rhombohedral BaRhZn₂ (R3m, #160), (112̄0) slab, 6.5 Å film by DFT (r2SCAN) => electron work function 2.90 eV